DFT results

[v2-sregTM] PtPdGe (P3m1), (11-20) surface, 4.1 Å film: workfunction = 4.88 eV
[hybrid DFT (HSE06)] AgIr3Sc4 (R-3m), (11-20) surface, 6.8 Å film: workfunction = 3.91 eV
[DFT (r2SCAN)] WInO4 (Cmmm), (010) surface, 14.1 Å film: workfunction = 4.42 eV
[r2SCAN+D3(BJ)] AlRhRuSi (F-43m), (110) surface, 4.2 Å film: workfunction = 4.83 eV
[optPBE-vdW] Ta2MnRu (P4/mmm), (110) surface, 8.7 Å film: workfunction = 4.74 eV
[r2SCAN+rVV10] Rh8Nb (I4/mmm), (001) surface, 5.7 Å film: workfunction = 4.86 eV
[HISS] MoTa2Zr2C5 (Imm2), (010) surface, 4.5 Å film (remark: doubtful): workfunction = 2.98 eV
[DFT (LDA)] AlInSr6 (I4/mmm), (100) surface, 8.6 Å film: workfunction = 1.87 eV
[HISS] Pd2ScMg2 (P-3m1), (0001) surface, 11.0 Å film: workfunction = 3.38 eV
[hybrid DFT (HSE06)] Ag6Pd7 (R-3m), (10-11) surface, 13.3 Å film: workfunction = 4.49 eV
[hybrid DFT (HSE06)] Ta3TiVC5 (I4mm), (110) surface, 4.4 Å film: workfunction = 3.33 eV
[MS1] AuPd3Cr (C2/c), (110) surface, 8.6 Å film (remark: not the ground state): workfunction = 4.75 eV